DFT results

[DFT-PBEsol] Ba3Ac (space group P63/mmc), neutral Ac vacancy, 24-atom cell, Ba-rich: formation energy = 0.9 eV
[HSE03] orthorhombic sodium bismuth sulfide(100) surface (space group Fdd2, No. 43), 8.1 Å thick film: ionization potential = 5.3 eV
[DFT-r2SCAN] W5Ge3 (space group P63/mcm), neutral W-on-Ge antisite, 32-atom cell, Ge-rich: formation energy = -0.4 eV
[DFT-PBE] pyrite-type ruthenium ditelluride(001) surface, 12.9 Å thick film: mean distance to the nearest neighbour = 2.611 Å, distance between the film's outermost nuclei = 11.28 Å, shortest distance between two atoms = 2.535 Å
[DFT (LDA)] rhombohedral zirconium nitride bromide (space group R-3m, No. 166), two-dimensional crystal, 2-layer-thick film: ionization potential = 6.4 eV
[DFT-r2SCAN] γ-P3N5 (space group Imm2), (100) surface, 3.9 Å film: ionization potential = 5.1 eV
[SevenNet-l3i5 (machine-learned potential)] Co2Si-type dinickel germanide(010) surface, 3.8 Å thick film: surface energy = 1.4 J/m²
[DFT-PBE] monoclinic Ga₆N₂As₃Sb (space group Cm, No. 8): density = 5.485 g/cm³, mean distance to the nearest neighbour = 2.281 Å, lattice constant a = 16.83 Å, lattice constant b = 3.783 Å, lattice constant c = 7.748 Å, β of the conventional cell = 103.3 °
[DFT (LDA)] Bi2Te3 (space group R-3m), sheet, 3 layers: electron affinity = 4.7 eV [observed: Bi2Te3 (R-3m): electron affinity = 5.2 eV]
[DFT-r2SCAN] trigonal PbSiC₂ (space group P3m1, No. 156): shear modulus (Hill average) = 101.1 GPa, Young's modulus (Hill average) = 246.8 GPa, elastic constant C11 = 292.8 GPa, elastic constant C12 = 79.60 GPa, elastic constant C13 = 51.29 GPa, elastic constant C33 = 379.3 GPa
[DFT-PBEsol] monoclinic Ca₄F₆BrCl (space group Pm, No. 6): mean electron effective mass = 0.56 electron masses
[DFT-HSE06] NbN, (10-10) film, about 10 Å thick, with Mo for the outermost Nb (remark: doubtful: this k-mesh is coarse for a metal): work function = 3.5 eV
[DFT-PBE] rhombohedral In₂SbBi (space group R3m, No. 160): volume = 38 Å³ per atom
[DFT-HSE06] rhombohedral Li₂TaNbO₆ (space group R-3, No. 148), Hf at the Nb position, substitution level 1/4: calculated widest gap near the Fermi level = 3.879 eV, calculated gap between filled and empty levels = 0.000 eV, largest spin moment on one atom = 0.072 μB
[DFT-PBE] orthorhombic W₂MoSi₆ (space group C222, No. 21) (remark: doubtful: it includes the strain energy of another functional's geometry): formation energy = -0.3 eV per atom
[DFT-PBE] monoclinic SnSi₃O₈ (space group C2/m, No. 12): lattice constant a = 8.666 Å, lattice constant b = 5.712 Å, lattice constant c = 4.399 Å
[DFT-PBEsol] orthorhombic Pd₂GaSb(100) surface (space group Pmn2₁, No. 31), 3.7 Å thick film: surface energy = 1.1 J/m²
[DFT-r2SCAN] Mg2CdO3 (space group P-3m1): calculated band gap = 2.9 eV
[DFT (LDA)] indium nitride, neutral N vacancy, 36-atom supercell, N-rich conditions: formation energy = 2.0 eV
[rev-vdW-DF2] monoclinic SnPtS₂Se₂ (space group P2/m, No. 10), neutral Pt antisite on the Se site, 24 atoms per supercell, pure elements as reference: formation energy = 1.2 eV
[PBE+D2] δ-Al3Ni2 (space group P-3m1), (0001) surface, 14.7 Å film: work function = 4.3 eV
[DFT-PBEsol] tetragonal BaSr₂Ti₃O₉ (space group P4/mmm, No. 123): lattice constant a = 3.926 Å, lattice constant c = 11.78 Å
[DFT-PBE] B2 RuTi(110) surface, 8.7 Å thick film: work function = 4.6 eV
[MACE-MPA-0 (machine-learned potential)] triclinic SiGe₃As₄O₂ (space group P1, No. 1): bulk modulus = 28 GPa
[PET-OMat-S (machine-learned potential)] orthorhombic Mg₆SiGe₂ (space group Immm, No. 71): volume = 22 Å³ per atom
[DFT-PBEsol] cubic BaSrNiAsO₆ (space group F-43m, No. 216) (remark: doubtful): density of states within about 0.4 eV of the Fermi level = 0.402 states/eV per atom
[PBE+D3(BJ)] IrTe2 (space group P-3m1): lattice constant a = 3.939 Å, lattice constant c = 5.291 Å, density = 10.45 g/cm³, mean distance to the nearest neighbour = 2.657 Å, mean spacing of the layers = 5.291 Å [observed: a = 3.93, c = 5.393 Å (CdI2 type), density = 10.3 g/cm³ (X-ray density)]
[DFT-PBE] lacunar spinel Mo₄GaS₈ (space group F-43m, No. 216), W at the Mo position, substitution level 1/8: net spin moment of the cell = 1.736 μB, largest spin moment on one atom = 0.166 μB
[DFT-PBE] monoclinic CaMgH₄(100) surface (space group P2₁/m, No. 11), 11.5 Å thick film: electron affinity = 3.2 eV
[DFT (LDA)] hexagonal indium monotelluride (space group P6₃/mmc, No. 194), two-dimensional crystal, 2-layer-thick film: ionization potential = 4.9 eV
[DFT-PBEsol] rhombohedral AgAu (space group R-3m, No. 166), In at the Ag position, substitution level 1/16: density of states within about 0.4 eV of the Fermi level = 0.290 states/eV per atom
[PBE+D3(BJ)] 4Hc-tantalum diselenide (space group P6₃mc, No. 186), Sb at the Se position (site 2 of 4), substitution level 1/24: density of states within about 0.4 eV of the Fermi level = 0.664 states/eV per atom